Computed values

zinc-blende boron phosphide, Bi-on-P substitution | DD-RSH-CAM (remark: this charge state isn't settled) | nearest-neighbour Bi–B distance, charge state +1 2.19 Å | off-centre displacement of the Bi atom at charge +1 0.03 Å | nearest-neighbour Bi–B distance, charge state 0 2.18 Å | off-centre displacement of the Bi atom at charge 0 0.02 Å